HSE06 predicts that BaSrMgAsP (space group Cmc21) has a theoretical band-gap energy of 1.9 eV.
HSE06 predicts that hexagonal GdAuSi (space group P63/mmc) has a theoretical band-gap energy of 0.0 eV.
HSE06 predicts that Tl2PdF6 (space group P-3m1) has a theoretical band-gap energy of 3.1 eV.
r2SCAN+rVV10 gives monoclinic La4AuTe2Se (space group P2/m) a theoretical band-gap energy of 0.0 eV.